DFT results

* Al at the coincidence interface of Cu(111) with Al-terminated wurtzite AlN(0001), most stable solute position, Γ = 1/0.72 atoms/nm², 13:9 interface supercell, twisted by 13.9°, AlN lattice strained -2.2% and -2.2%: r2SCAN meta-GGA (remark: an idealized interface, with no sites tried inside the AlN) distance from the Al solute to the nearest Cu atom 2.54 Å, net atomic charge of the Al solute (Bader) 1.69 e, V_Voronoi of the Al solute 11.9 Å³